| crystal | symmetry | method | remark | formation enthalpy [eV/atom] | expt. |
|---|---|---|---|---|---|
| YMgCa2 | No. 99 | HSE06 | doubtful: it includes the strain energy of another functional's geometry | 0.0 | - |
| rock-salt MgTe | - | PBEsol | - | -0.8 | MgTe (wurtzite, P63mc): formation enthalpy = -209.3 kJ/mol (298 K) |